According to GGA-PBE, Si3Ge2Sn (Imm2) (remark: doubtful: it includes the strain energy of another functional's geometry) has a ΔH_f of 0.12 eV atom⁻¹.
At the PBE+D3(BJ) level, a free-standing 2D crystal of NbNaCl6 (P21/c) (layer count 2) shows an EA of 5.35 eV.
At the GGA-PBE level, the (110) surface of RbNaClI (P4mm) (6.5 Å film) shows a calculated energy band gap of 4.06 eV.
According to GGA-PBEsol, In substituting for Zn in Cd3ZnSe4 (P-43m) (1 in 4) has a lattice constant a of 6.026 angstrom, an average bond length at the dopant site (4 nearest neighbors) of 2.649 angstrom and a volume change per atom of 2.597 %.
At the WC level, CuSn4 (Ccce) shows a lowest zone-centre optic mode frequency (negative when imaginary) of 40.03 1/cm.
According to HSE, a sheet of scacchite (MnCl2) (R-3m) (3 layers) (remark: not the ground state) has a highest spin moment of any atom of 4.574 μ_B.
According to DFT-LDA, a neutral Sn-on-S antisite defect (site 3 of 3) in SnHf2S6 (P-3m1) (36-atom host supercell) (remark: doubtful) has a total spin magnetic moment of the cell of 0.337 μ_B and a highest spin moment of any atom of 0.067 μ_B.
According to HSE06@PBE, ordered AlP0.5As0.5 (P3m1) has a calculated largest spacing between adjacent energy levels near the Fermi level of 2.391 eV and a calculated HOMO-LUMO energy gap ΔE_HL of 2.391 eV.
According to PBE+D3(BJ), an As substitutional on Se (next to 3 Ti) in TiZrS2Se2 (P3m1) (12.5% As doping) (remark: doubtful) has a total spin magnetic moment of the cell of 0.252 μ_B and a highest spin moment of any atom of 0.034 μ_B.
According to PET-OMAD-S (machine-learned potential), In2S3 (Imm2) has a ΔH_f of -0.53 eV atom⁻¹. Measurements on In2S3 (I41/amd) find a formation enthalpy of -0.7371 eV/atom (298 K).
At the r²SCAN level, a neutral P vacancy in ZnNiCaP2 (I-4m2) (25-site supercell, all Δμ = 0 relative to the elemental phases) shows a ΔE_f of 0.40 eV.
According to GGA-PBEsol, the (110) face of SnTiSe4 (Imma) (t_film = 5.2 Å) has a surface formation energy of 0.30 J/m2.
At the HSE06@PBE level, a free-standing 2D crystal of monoclinic GaTe (layer count 2) shows an EA of 3.42 eV.
According to PBE0@PBE, the (110) surface of zinc-blende GaP (F-43m) (15.6 Å film) has an EA of 3.60 eV. As measured, it has an electron affinity of 3.45 eV (single crystal, (110) face, cleaved surface, approximate preliminary value, photoemission).
At the GGA-PBE level, a Ga substitutional on Co (8-fold site) in Pt2Co5Fe3 (P4/mmm) (1/20 substitution) shows a lattice constant a of 2.797 angstrom, a cell length c of 15.79 angstrom, an average bond length at the dopant site (8 nearest neighbors) of 2.505 angstrom and a volume change per atom of 0.440 %.
According to PET-OMat-S+D3(BJ) (machine-learned potential), Zn3SeTe2 (Cm) has an arithmetic mean of the Voigt and Reuss shear moduli of 22.25 GPa, an isotropic Young's modulus in the Voigt–Reuss–Hill (VRH) scheme of 58.37 GPa and a VRH Poisson's ratio of 0.312.
At the GGA-PBE level, NbTiS4 (Cmmm) shows a total DOS at the Fermi energy of 0.517 states/eV per atom.
According to GGA-PBEsol, a neutral Cd vacancy in MgCdSn2O6 (R3) (40-atom cell) has a total spin magnetic moment of the cell of 2 μ_B and a highest spin moment of any atom of 0.236 μ_B.
At the AM05 level, a neutral O vacancy (site 2 of 3) in ordered Sn0.75Ge0.25O2 (Cmmm) (24-atom host supercell) shows a calculated largest spacing between adjacent energy levels near the Fermi level of 1.551 eV and a calculated HOMO-LUMO energy gap ΔE_HL of 1.551 eV.
At the r²SCAN level, Ti substituting for Hf in C14 HfAl2 (P63/mmc) (1 in 12) shows a density of states N(E) averaged over approximately E_F ± 0.4 eV of 0.330 states/eV per atom.
At the r2SCAN+rVV10 level, the (010) face of CuCoV (Imm2) (t_film = 7.0 Å) shows a total DOS at the Fermi energy of 1.227 states/eV per atom.
According to r²SCAN, an O substitutional on N (site 4 of 6) in AlGaIn4N6 (P3m1) (1/18 substitution) has a calculated largest spacing between adjacent energy levels near the Fermi level of 0.324 eV and a calculated HOMO-LUMO energy gap ΔE_HL of 0.000 eV.
At the r²SCAN level, the (100) face of MnP-type NiSi (t_film = 10.2 Å) (remark: doubtful: it includes the strain energy of another functional's geometry) shows a surface formation energy of 2.33 J/m2.
At the GGA-PBEsol level, the (010) face of HfSiO4 (Cmmm) (t_film = 16.4 Å) shows an EA of 5.50 eV.